Simulation summary

r2SCAN predicts that a Ge vacancy in the core of the 90° partial dislocation of Shockley type in Ge (Fd-3m) (Burgers vector 1/6⟨112⟩, line along ⟨110⟩, glide plane (111), core structure: glide set, with the single-period reconstruction, one defect per 16.1 Å of line) has a distance of its best site from the core's centre (charge -1) of 1.6 Å and an excess Voronoi volume of its best site in the clean core (charge -1) of -0.6 %.
r2SCAN predicts that V_Ga at the As core of the vacancy-type Frank partial in GaAs (F-43m) (Burgers vector 1/3⟨111⟩, line along ⟨110⟩, fault plane (111), lowest core structure found, one defect per 16.0 Å of line) has a distance of its best site from the core's centre (charge -1) of 4.5 Å and an excess Voronoi volume of its best site in the clean core (charge -1) of -2.4 %.